Calculated properties

SnSi4C2Ge3 (Cm, monoclinic) by r2SCAN meta-GGA → shortest distance from Si to its first shell of neighbours 1.891 Å, longest distance from Si to its first shell of neighbours 2.080 Å
ordered Ge0.4Si0.6 (C2/m, monoclinic) by DFT (PBE) → shortest distance from Si to its first shell of neighbours 2.369 Å, longest distance from Si to its first shell of neighbours 2.428 Å
ZrPtNi2Si4 (Pm, monoclinic) by r2SCAN meta-GGA → shortest distance from Si to its first shell of neighbours 2.250 Å, longest distance from Si to its first shell of neighbours 2.865 Å
SnSi6Ge7 (C2, monoclinic) by DFT (PBEsol) → shortest distance from Si to its first shell of neighbours 2.393 Å, longest distance from Si to its first shell of neighbours 2.423 Å
ZrGeSi2O8 (P2/m, monoclinic) by DFT (PBE) → shortest distance from Si to its first shell of neighbours 1.800 Å, longest distance from Si to its first shell of neighbours 1.856 Å
CoNiSi2 (P21, monoclinic) by DFT (PBE) → shortest distance from Si to its first shell of neighbours 2.319 Å, longest distance from Si to its first shell of neighbours 2.792 Å
Ti2PdNiSi4 (Pm, monoclinic) by DFT (PBEsol) → shortest distance from Si to its first shell of neighbours 2.362 Å, longest distance from Si to its first shell of neighbours 2.913 Å
HfNiGeSi (Pm) by DFT (PBE) → shortest distance from Si to its first shell of neighbours 2.314 Å, longest distance from Si to its first shell of neighbours 2.433 Å
SnSi5Ge6 (Cm, monoclinic) by DFT (PBEsol) → shortest distance from Si to its first shell of neighbours 2.375 Å, longest distance from Si to its first shell of neighbours 2.441 Å
Pt3NiSi4 (Pm, monoclinic) by DFT (PBE) → shortest distance from Si to its first shell of neighbours 2.363 Å, longest distance from Si to its first shell of neighbours 2.748 Å
Ti2CoPtSi2 (P21/m, monoclinic) by DFT (PBEsol) → shortest distance from Si to its first shell of neighbours 2.241 Å, longest distance from Si to its first shell of neighbours 2.725 Å
W3GeSi5 (Cm, monoclinic) by DFT (PBEsol) → shortest distance from Si to its first shell of neighbours 2.587 Å, longest distance from Si to its first shell of neighbours 2.664 Å